[DFT-HSE06] TaFe4Zn [F-43m]: density of states within about 0.2 eV of the Fermi level = 0.580 states/eV per atom, spin polarisation near the Fermi level = -26.31 %, largest spin moment on one atom = 3.004 μB
[DFT-r2SCAN] Mo3Co4Sn2 [P-3m1]: density of states within about 0.2 eV of the Fermi level = 0.555 states/eV per atom, spin polarisation near the Fermi level = 23.20 %, largest spin moment on one atom = 1.624 μB
[DFT-PBEsol] ReFeAl [I4mm], on the lattice of MnFeAl: density of states within about 0.2 eV of the Fermi level = 0.692 states/eV per atom, mean Fermi velocity = 2.279 10⁵ m/s
[DFT-PBEsol] V4FeO4 [I4/m]: density of states within about 0.2 eV of the Fermi level = 0.501 states/eV per atom, spin polarisation near the Fermi level = -2.80 %, largest spin moment on one atom = 1.692 μB
[MGGAC] Zr3Ir2Cu [Cmmm], -1.5% uniaxial strain parallel to [001]: density of states within about 0.2 eV of the Fermi level = 0.586 states/eV per atom
[PBEsol+SOC] Rh3Zn2In [P4/mmm]: density of states within about 0.2 eV of the Fermi level = 0.427 states/eV per atom
[r2SCAN-L] Rh2NiCuAl4 [Amm2], at 5 GPa: density of states within about 0.2 eV of the Fermi level = 0.377 states/eV per atom
[v2-sregTM] MnCo3Pd [Imm2]: density of states within about 0.2 eV of the Fermi level = 1.194 states/eV per atom, spin polarisation near the Fermi level = -15.31 %, largest spin moment on one atom = 1.788 μB
[TM] KZrCl3 [P63/mmc] (remark: doubtful): density of states within about 0.2 eV of the Fermi level = 0.415 states/eV per atom
[HSE06+D3(BJ)] Pt2PdSe6 [P-31m], +2.25% shear strain between [11-20] and [1-100]: density of states within about 0.2 eV of the Fermi level = 0.175 states/eV per atom, energy relative to the unstrained cell = 2.186 meV/atom, shear stress = 1.625 GPa
[DFT-PBEsol] V3Cr5 [P4/mmm]: density of states within about 0.2 eV of the Fermi level = 0.610 states/eV per atom
[MS-PBEl] hcp Pt [P63/mmc] (remark: doubtful): density of states within about 0.2 eV of the Fermi level = 1.715 states/eV per atom
[DFT-HSE06] CaAg2PbSSe3 [P1]: density of states within about 0.2 eV of the Fermi level = 0.353 states/eV per atom
[HLE17] SrPt2SnGe [P4/nmm]: density of states within about 0.2 eV of the Fermi level = 0.462 states/eV per atom
[DFT-r2SCAN] Co3CuAl4 [P2/m], +2.4% uniaxial strain parallel to [001]: density of states within about 0.2 eV of the Fermi level = 0.498 states/eV per atom, energy relative to the unstrained cell = 5.343 meV/atom, uniaxial stress, positive in tension = 6.016 GPa
[DFT-r2SCAN] AgPd5Cd2 [I4/mmm]: density of states within about 0.2 eV of the Fermi level = 0.568 states/eV per atom